Compound, Symmetry, System, Theory, Remark, Result, experiment
CoFe4, R-3m, -, PW91, doubtful, density of electronic states g(E) within roughly 0.2 eV on either side of the Fermi level 1.633 states/eV per atom, -
GaInSe3, R-3, -, BLYP, doubtful, density of electronic states g(E) within roughly 0.2 eV on either side of the Fermi level 0.070 states/eV per atom, -
ordered Hf0.4Ti0.6N, C2/m, "under biaxial strain of +2% in the (001) plane, other dimensions fixed", SCAN, -, density of electronic states g(E) within roughly 0.2 eV on either side of the Fermi level 0.419 states/eV per atom, -
Mo2NbW, P2/m, in the unit cell of TaNbMo2, PBE, -, density of electronic states g(E) within roughly 0.2 eV on either side of the Fermi level 0.462 states/eV per atom; avg. Fermi velocity vF 7.276 10⁵ m/s, -
As2Br2MnV, Pm, -, PBEsol, doubtful, density of electronic states g(E) within roughly 0.2 eV on either side of the Fermi level 0.422 states/eV per atom; spin polarisation in the vicinity of the Fermi level 7.59 %, -
WTiS2Se2, P3m1, -, rev-vdW-DF2, -, density of electronic states g(E) within roughly 0.2 eV on either side of the Fermi level 0.322 states/eV per atom, -
MoS2Se2Ta, P-6m2, -, PBE+D3(BJ), -, density of electronic states g(E) within roughly 0.2 eV on either side of the Fermi level 0.450 states/eV per atom, -
Pb2FeNbO6, P4/mmm, on the lattice of Ba2FeNbO6, r2SCAN, -, density of electronic states g(E) within roughly 0.2 eV on either side of the Fermi level 0.099 states/eV per atom; spin polarisation in the vicinity of the Fermi level -57.68 %; largest local magnetic moment (spin contribution) 4.074 Bohr magnetons, "unstrained PbFe0.5Nb0.5O3 (alloy, rhombohedral perovskite, R3): ordered moment 0.8 μB (polycrystal, for Fe, 77 K, neutron diffraction)"
Ag3Cu3Sn2, Pm, -, PBEsol, -, density of electronic states g(E) within roughly 0.2 eV on either side of the Fermi level 0.253 states/eV per atom, -
AlCuRuW, Pmmm, under 2.5 GPa pressure, PBE, -, density of electronic states g(E) within roughly 0.2 eV on either side of the Fermi level 0.480 states/eV per atom; avg. Fermi velocity vF 4.990 10⁵ m/s, -
CN4Zr5, I4/m, -, PBE, -, density of electronic states g(E) within roughly 0.2 eV on either side of the Fermi level 0.303 states/eV per atom, -
δ2-MoN, -, "under biaxial strain of +1.5% in the (0001) plane, other dimensions fixed", SCAN, -, density of electronic states g(E) within roughly 0.2 eV on either side of the Fermi level 0.476 states/eV per atom; avg. Fermi velocity vF 6.955 10⁵ m/s, -
RuSiZr, P-62m, "biaxial ε∥ = +1%, (11-20) plane", AM05, -, density of electronic states g(E) within roughly 0.2 eV on either side of the Fermi level 0.459 states/eV per atom, -
Ba2FeNbO6, P4/mmm, -, PBEsol, not the ground state, density of electronic states g(E) within roughly 0.2 eV on either side of the Fermi level 0.242 states/eV per atom; spin polarisation in the vicinity of the Fermi level -42.73 %; largest local magnetic moment (spin contribution) 3.326 Bohr magnetons, -
AlCu6Sn, Pmm2, -, PBEsol+D3, -, density of electronic states g(E) within roughly 0.2 eV on either side of the Fermi level 0.278 states/eV per atom, -
1T-TiSe2, P-3m1, "+3% biaxial strain in the (0001) plane, other dimensions held", LDA, -, density of electronic states g(E) within roughly 0.2 eV on either side of the Fermi level 0.318 states/eV per atom; avg. Fermi velocity vF 3.572 10⁵ m/s; strain energy per atom 17.14 meV/atom; ⟨σ∥⟩ (tension positive) 4.381 GPa, -
Fe6PdNi, P4/mmm, -1.5% biaxial strain in the (001) plane, optB88-vdW, -, density of electronic states g(E) within roughly 0.2 eV on either side of the Fermi level 0.991 states/eV per atom; spin polarisation in the vicinity of the Fermi level -58.06 %; largest local magnetic moment (spin contribution) 2.620 Bohr magnetons, -
ordered CoAgIn1.5Al1.5, Pm, "under biaxial strain of -4.5% in the (001) plane, other dimensions fixed", PBEsol, doubtful, density of electronic states g(E) within roughly 0.2 eV on either side of the Fermi level 0.302 states/eV per atom; strain energy per atom 62.38 meV/atom, -
Hf2WC3, I4/mmm, -, PBE, -, density of electronic states g(E) within roughly 0.2 eV on either side of the Fermi level 0.354 states/eV per atom, -
PdNiGeSi, Pmn21, "-3% biaxial strain in the (001) plane, other dimensions held", PBE, -, density of electronic states g(E) within roughly 0.2 eV on either side of the Fermi level 0.262 states/eV per atom, -
AgW, Pm-3m, -, r2SCAN+rVV10, -, density of electronic states g(E) within roughly 0.2 eV on either side of the Fermi level 1.170 states/eV per atom; avg. Fermi velocity vF 3.888 10⁵ m/s, -
InS2Se2V, P-6m2, -, PBE, -, density of electronic states g(E) within roughly 0.2 eV on either side of the Fermi level 0.645 states/eV per atom; spin polarisation in the vicinity of the Fermi level -36.79 %; largest local magnetic moment (spin contribution) 0.593 Bohr magnetons, -
AgSn2, P6/mmm, at 6 GPa, r2SCAN, -, density of electronic states g(E) within roughly 0.2 eV on either side of the Fermi level 0.337 states/eV per atom, -
HfN2Ta, P-6m2, -, WC, -, density of electronic states g(E) within roughly 0.2 eV on either side of the Fermi level 0.451 states/eV per atom; avg. Fermi velocity vF 3.654 10⁵ m/s, -